DFT results

formula & case & functional & O 2p share of the orbital emptied by vertical ionization [%] & C 2p share of the orbital emptied by vertical ionization [%] & root-mean-square radius of the orbital emptied by vertical ionization [Å] \\
\hline
gaseous butyrolactone & name: γ-butyrolactone & ωB97M-V//ωB97X-D3(BJ) & 80 & 15 & 1.5 \\